TASK predicts that MoTlF₆ in #225 has a density of states within about 0.2 eV of the Fermi level of 1.046 states/eV per atom, a spin polarisation near the Fermi level of 100 % and a largest spin moment on one atom of 0.966 μB.
vdW-DF2 predicts that Co4Rh in I4/m (at 16 GPa) has a density of states within about 0.2 eV of the Fermi level of 1.382 states/eV per atom, a spin polarisation near the Fermi level of -52.71 %, a largest spin moment on one atom of 1.689 μB, a magnetocrystalline anisotropy (positive for an easy axis) of -0.013 meV/atom, a magnetocrystalline anisotropy per volume (positive for an easy axis) of -0.174 MJ/m³ and an orbital moment of the most magnetic element of 0.081 μB.
hybrid DFT (HSE06) predicts that CdSb2SeSCl2 in Cm (remark: doubtful: it includes the strain energy of another functional's geometry) has an energy of formation of -0.36 eV/atom.
DFT (LDA) predicts that Sr3Sc2O6 in I4/mmm has a calculated smallest direct gap of 2.502 eV.